- interstitial H in amorphous In-Hf-Zn oxide (In:Hf:Zn = 3:1:2): DD-PBE0 + transition-state theory with r²SCAN prefactors (remark: a learned potential made the glass; the activation energy is too high, to judge by measurements on In-Ga-Zn oxides) standard deviation across samples of the Arrhenius activation energy of defect diffusion, charge state +1, 100 to 400 °C 0.20 eV
- hydrogen interstitial (H_i) in a-InGaZnO4 quenched at a rate of 270 K/ps: DD-PBE0 + transition-state theory with r²SCAN prefactors (remark: a learned potential made the glass; the activation energy is too high, to judge by measurements) standard deviation across samples of the Arrhenius activation energy of defect diffusion, charge state +1, 100 to 400 °C 0.24 eV